{"formula": "Cu7Al7Cr6Se20", "sg": "C2", "xc": "HSE06+D3", "cell volume per atom [Å³ per atom]": 21.7}
{"formula": "K2CoO3", "sg": "Cmce", "xc": "r²SCAN+U", "net magnetization [μB/atom]": 0.00}
{"formula": "BaSiP2", "sg": "I-42d", "xc": "r²SCAN+rVV10", "formation energy [eV atom⁻¹]": -0.86}
{"formula": "Ca2MnO3", "sg": "C2/c", "xc": "PBEsol+DMFT at 600 K", "minimum of the magnetic-ion character at the VBM and at the CBM (DMFT, 0 if gapless or if the gap is set by a wide band) [%]": 19, "mean persistent Mn moment (DMFT) [Bohr magnetons]": 4.9}